Computed values

* Hf5As5O2 in C2/m: SevenNet-0 (machine-learned potential) energy of formation -1.4 eV/atom
* RuCu₂Al₆ in P-3m1: DFT (PBEsol) energy of formation -0.2 eV/atom
* Sn₂ZnO₃ in C2/m: DFT (r2SCAN) energy of formation -1.4 eV/atom
* Ti4Ni4GeSi3 in Pm: DFT (PBE) (remark: doubtful: it includes the strain energy of another functional's geometry) energy of formation -0.8 eV/atom
* ordered Si₃.₅Ge₀.₅C₃ in R3m: r2SCAN+rVV10 energy of formation -0.1 eV/atom
* Chevrel-type LuMo₆S₈: DFT (LDA) energy of formation -1.1 eV/atom
* Hf2Zr5N7 in C2/m: PET-OMat-S (machine-learned potential) energy of formation -1.8 eV/atom
* TaTi₅C₄Si₂ in P-3m1: LAK (remark: doubtful: it includes the strain energy of another functional's geometry) energy of formation -0.8 eV/atom
* ordered W₀.₁₂₅Mo₀.₈₇₅N in P3m1: r2SCAN+SOC energy of formation -0.5 eV/atom
* ordered Mg₀.₂₅Zn₀.₇₅S in Cm: SCAN (remark: doubtful: it includes the strain energy of another functional's geometry) energy of formation -1.1 eV/atom
* NbW₃CN₃ in P3m1: PET-OMat-S (machine-learned potential) energy of formation -0.4 eV/atom
* ordered Mg₀.₅Zn₀.₅O in I4₁/amd: PBE+D3(BJ) energy of formation -2.1 eV/atom
* HfSnS₄ in P3m1: r2SCAN+rVV10 energy of formation -1.2 eV/atom
* HfTaSe₂Te₂ in Cm: PBE+D3(BJ) energy of formation -0.8 eV/atom
* ordered Ta₀.₅Nb₀.₅Ru in P4/mmm: DFT (PBE) (remark: doubtful: it includes the strain energy of another functional's geometry) energy of formation -0.3 eV/atom
* AuSn₃ in Pm-3m: PET-MAD-S 1.6 (machine-learned potential) energy of formation 0.2 eV/atom